formula & case & functional & remark & E$_{IS}$ − E(site⁰) − E(HF, gas) [eV] & TS energy referenced to the separated reactants, neutral site and gas-phase HF [eV] \\
\hline
oxygen vacancy near the GeO$_2$/Ge(001) interface & 1.9 Å into the amorphous GeO2 from interface 1, total charge 0, reaction: Ge-Ge + HF → Ge-F + H-Ge & r²SCAN+rVV10 & one path at one site in one model; an end point may not be fully relaxed; not checked against measurements & -0.52 & 1.26 \\